DFT results

| Compound | Space group | Theory | Remark | Calculated energy band gap [eV] | experiment |
|---|---|---|---|---|---|
| Ca2ScNbSi2O10 | P-1 | PBE0 | - | 5.80 | - |
| Ba2MgUO6 | Fm-3m | HSE06 | - | 3.94 | - |
| VWO4 | C2/m | HSE06 | - | 1.03 | - |
| Ca2SnGeTe4 | Cmmm | G0W0 with spin-orbit coupling | - | 0.63 | - |
| palladium diphosphide (PdP2) | Pa-3 | HSE06 | - | 0.37 | PdP2 (C2/c): band gap = 0.65 eV |
| KGa3SnP4 | P3m1 | HSE06 | - | 1.42 | - |
| β-platinum(II) iodide | P21/c | HSE06 | - | 2.16 | - |
| CdZnAs4 | F222 | HSE06 | - | 1.03 | - |
| 2H-MoSe2 | P63/mmc | HSE06 | - | 1.43 | band gap = 1.09 eV (indirect, bulk) |
| LiWO2 | C2/c | r²SCAN+U | - | 2.71 | - |
| TbCu2Ge2 | I4/mmm | r2SCAN | 4f levels left out | 0.00 | - |
| HfW2O8 | Cmmm | HSE06 | - | 0.00 | - |